{"formula": "Sb4SeTe5", "sg": "P-1", "case": "neutral Sb interstitial, 30-atom cell", "xc": "r²SCAN+D3(BJ)", "largest shift of a host atom [Å]": 2.606}
{"formula": "t-hafnia", "case": "point defect V_O⁰, supercell of 24 atoms", "xc": "DFT (r2SCAN)", "largest shift of a host atom [Å]": 0.075}
{"formula": "NiSbTe4", "sg": "P2/m", "case": "neutral H interstitial, 24-atom cell", "xc": "DFT-PBE", "largest shift of a host atom [Å]": 0.658}
{"formula": "La2PbSnO6", "sg": "R-3", "case": "neutral O vacancy, 30-atom cell", "xc": "DFT-PBE", "largest shift of a host atom [Å]": 0.403}